Simulation summary

With ωB97X-D3(BJ), we obtain for the product adduct in the gas-phase ligand-exchange reaction of SiHBr3 with AlH3 to give SiH2Br2 and AlH2Br (S = 0) a d(Si–Br) for the bond broken by the reaction of 3.41 Å, a silicon-bromine bond order from Mayer analysis for the bond that the reaction breaks of 0.09, a d(Al–H) for the bond broken by the reaction of 3.26 Å, an aluminum-hydrogen bond order from Mayer analysis for the bond that the reaction breaks of 0.00, a separation of the silicon and hydrogen atoms between which the reaction forms a bond of 1.47 Å and a Si-H Mayer bond order (bond formed by the reaction) of 0.94.